Crystal & Space group & Method & Remark & Result \\
\hline
La$_{4}$Co$_{2}$Sn$_{5}$ & C2/m, No. 12 & r2SCAN & - & principal EFG component V$_{zz}$ at the Co site -2.81 ×10²¹ V/m²; η of the EFG at Co 0.07; Co quadrupolar coupling constant C$_{Q}$ (absolute value) 28.5 MHz; highest NQR transition frequency for Co 6.11 MHz \\
RhOsO$_{4}$ & Cmmm, No. 65 & r2SCAN & - & ΔE$_{f}$ -1.11 eV atom⁻¹ \\
CuAsS$_{2}$ & Pnma, No. 62 & r2SCAN+rVV10 & - & elastic modulus c$_{11}$ 118 GPa; elastic modulus c$_{12}$ 19.1 GPa; elastic modulus c$_{13}$ 14.9 GPa; elastic modulus c$_{22}$ 109 GPa; elastic modulus c$_{23}$ 35.6 GPa; elastic modulus c$_{33}$ 61.3 GPa \\
YAuSb$_{2}$ & P4/nmm, No. 129 & r2SCAN & - & reflectance (λ = 450 nm) 59 %; reflectance (λ = 550 nm) 56 %; reflectance (λ = 633 nm) 56 %; reflectance (λ = 650 nm) 55 % \\
LaRh$_{5}$SbP$_{2}$ & P4/mmm, No. 123 & r2SCAN & - & ħω_p (intraband, unscreened) 3.98 eV; minimum unscreened ħω_p over polarizations 3.17 eV; ħω of the lowest plasmon 12.50 eV; solar absorptance α$_{s}$ (opaque) 44 %; VLT (10 nm film) 26 %; width of the energy range where the principal components of Re ε differ in sign 0.00 eV \\
BaYSe2 & R3m & r2SCAN+rVV10 & - & ω$_{p}$ 3.39 eV; v$_{F}$,rms 4.64 ×10⁵ m/s; electrical resistivity times electron MFP 21.5 ×10⁻¹⁶ Ω m²; ω$_{p}$,min 2.47 eV; plasma frequency along the direction where it is highest 3.76 eV; figure of merit ρλ along the optimal transport axis 18.1 ×10⁻¹⁶ Ω m² \\
ZrOF$_{2}$ & Pca2$_{1}$, No. 29 & HSE06 & - & theoretical energy band gap 5.95 eV \\
Y$_{3}$MgCu$_{2}$AgIn$_{2}$ & Amm2, No. 38 & r2SCAN & - & V/N 21.9 Å³/atom \\
CuZn & Pnma, No. 62 & r2SCAN & - & CIE L* 91; colour parameter a* -2; CIE b* 31; CIE 1976 a,b chroma 31 \\
AgBSe$_{2}$ & C2/m, No. 12 & r2SCAN+rVV10 & - & hole effective mass along [010] 0.44 mₑ; effective mass of holes at 14° to the ab-plane normal 0.62 mₑ; hole effective mass at 14° from the a axis 2.0 mₑ \\
Hf$_{2}$IrN$_{2}$ & I4/mmm, No. 139 & r2SCAN & - & principal EFG component V$_{zz}$ at the Hf site 4.43 ×10²¹ V/m²; η of the EFG at Hf 0.00; Hf quadrupolar coupling constant C$_{Q}$ (absolute value) 361 MHz; highest NQR transition frequency for Hf 77.4 MHz; principal EFG component V$_{zz}$ at the N site 3.63 ×10²¹ V/m²; η of the EFG at N 0.00 \\
TiZn$_{2}$Al & P4/mmm, No. 123 & r2SCAN & metallic, and in good metals electrons carry most of the heat & Pugh ratio (K/G) 1.42; speed of sound (longitudinal) 6.23 km s⁻¹; sound velocity v$_{T}$ (shear mode) 3.75 km s⁻¹; mean sound velocity v$_{m}$ 4.15 km s⁻¹; Debye temperature 504 K; minimum lattice thermal conductivity κ$_{min}$ 1.3 W/mK \\
Y6AsP2Te3 & C2/m & r2SCAN+rVV10 & - & 400–700 nm absorption cross section per volume of a sphere in water in the small-particle limit 11 μm²/μm³; 700–1350 nm absorption cross section per volume of a sphere in water in the small-particle limit 14 μm²/μm³ \\
C13H13NO5 & Pc & r2SCAN+rVV10 shifted to the HSE06 gap & - & n (λ = 589 nm, E at 3° to c) 1.58; n (E ∥ b, λ = 589 nm) 1.90; refractive index nearly perpendicular to (100) at a wavelength of 589 nm 1.98 \\
YAcCr$_{2}$O$_{8}$ & F222, No. 22 & r2SCAN+U shifted to the HSE06 gap & - & theoretical offset of the absorption onset above the band gap 0.17 eV; lowest photon energy with direct absorption coefficient α$_{dir}$ ≥ 10 μm⁻¹ 2.39 eV; direct-transition absorption coefficient α(589 nm) 0.00 per μm; theoretical maximum power conversion efficiency of a 0.5 μm thick solar cell from direct absorption 12.5 % \\
CaSc$_{6}$Se$_{8}$ & Fm$\bar{3}$m, No. 225 & r2SCAN & - & real part of the dielectric constant at a wavelength of 633 nm 2.4; imaginary part of the dielectric function at 633 nm 0.87 \\
K$_{3}$PO$_{4}$ & Pnma, No. 62 & r2SCAN & - & average K Bader charge 0.86 e; average P Bader charge 3.83 e; average O Bader charge -1.60 e \\
KMoO3(IO3) & P21/c & r2SCAN & - & mean K Bader volume 20.4 Å3; mean Mo Bader volume 9.1 Å3; mean I Bader volume 15.3 Å3; mean O Bader volume 15.9 Å3 \\
IrPdB & P21/m & r2SCAN & - & elastic modulus c$_{11}$ 371 GPa; elastic modulus c$_{12}$ 217 GPa; elastic modulus c$_{13}$ 143 GPa; elastic modulus c$_{22}$ 268 GPa; elastic modulus c$_{23}$ 120 GPa; elastic modulus c$_{33}$ 418 GPa \\
Sn3GeSe4 & P2/c & r2SCAN+rVV10 & - & ΔE$_{f}$ -0.36 eV atom⁻¹ \\
Y$_{2}$Rh$_{5}$Ga$_{2}$Bi & P4/mbm, No. 127 & r2SCAN & - & partial DOS of Y 4d states at E$_{F}$ per eV and Y atom 0.20; partial DOS of Rh 4d states at E$_{F}$ per eV and Rh atom 0.25; partial DOS of Ga 4s states at E$_{F}$ per eV and Ga atom 0.052; partial DOS of Ga 4p states at E$_{F}$ per eV and Ga atom 0.12; partial DOS of Bi 6s states at E$_{F}$ per eV and Bi atom 0.062; partial DOS of Bi 6p states at E$_{F}$ per eV and Bi atom 0.16 \\
C$_{16}$H$_{10}$HgN$_{4}$O$_{2}$ & P$\bar{1}$, No. 2 & r2SCAN + spin-orbit coupling & - & spin splitting of the valence band 0.00 meV; valence-band linear Rashba/Dresselhaus spin-splitting coefficient 0.00 eV Å; CB spin splitting 0.00 meV; spin-splitting parameter α of the conduction band 0.00 eV Å \\
SrPdSn6 & Amm2 & r2SCAN & - & Im ε$_{inter}$ at ħω = 3 eV 12; Im ε$_{inter}$ at ħω = 5 eV 5.3 \\
ScTaFeCo & P4mm & r2SCAN & - & shortest Ta–Fe bond length 2.57 Å; shortest Ta–Co bond length 2.63 Å; shortest Sc–Co bond length 2.79 Å \\
LaFe$_{4}$Zn$_{8}$ & I4/mmm, No. 139 & r2SCAN & - & partial DOS of La 5d states at E$_{F}$ per eV and La atom 0.96; partial DOS of La 4f states at E$_{F}$ per eV and La atom 0.090; partial DOS of Fe 3d states at E$_{F}$ per eV and Fe atom 0.81; partial DOS of Zn 3d states at E$_{F}$ per eV and Zn atom 0.012 \\
LiMnAsO4 & Pnma & r2SCAN+U & - & magnetic moment 0.00 μ_B/atom \\
KIn$_{2}$TiCl$_{6}$ & P$\bar{1}$, No. 2 & HSE06 & - & theoretical smallest valence-to-conduction band separation at the same k-point 2.61 eV \\
HfVInC & P$\bar{6}$m2, No. 187 & r2SCAN & - & ρλ figure of merit along the worst transport axis 137 ×10⁻¹⁶ Ω m² \\
Ag$_{2}$AlCr$_{2}$S$_{6}$ & C2/m, No. 12 & r2SCAN & - & elastic modulus c$_{44}$ 1.2 GPa; elastic modulus c$_{55}$ 1.8 GPa; elastic modulus c$_{66}$ 37.1 GPa; elastic modulus c$_{15}$ -1.6 GPa; elastic modulus c$_{25}$ 2.3 GPa; elastic modulus c$_{35}$ -1.1 GPa \\
double perovskite Ca$_{2}$ScNbO$_{6}$ & - & r2SCAN & - & Sc quadrupolar coupling constant C$_{Q}$ (absolute value) 3.31 MHz; highest NQR transition frequency for Sc 0.641 MHz; principal EFG component V$_{zz}$ at the Nb site -1.73 ×10²¹ V/m²; η of the EFG at Nb 0.94; Nb quadrupolar coupling constant C$_{Q}$ (absolute value) 13.4 MHz; highest NQR transition frequency for Nb 2.06 MHz \\
HfSnF$_{6}$ & P2/c, No. 13 & HSE06 & - & theoretical smallest valence-to-conduction band separation at the same k-point 5.19 eV; theoretical fundamental gap including spin–orbit effects 5.15 eV; theoretical min. direct gap (incl. SOC) 5.15 eV \\
CuAsO$_{4}$ & I4$_{1}$md, No. 109 & r2SCAN shifted to the HSE06 gap & - & static refractive index n(0) 2.79; electronic part of the relative permittivity (ε$_{el}$) 7.76; real part of the complex refractive index at 589 nm 3.55; zero-frequency electronic birefringence Δn(0) 0.051; birefringence Δn at 589 nm 0.963; lowest photon energy with direct absorption coefficient α$_{dir}$ ≥ 1 μm⁻¹ 2.03 eV \\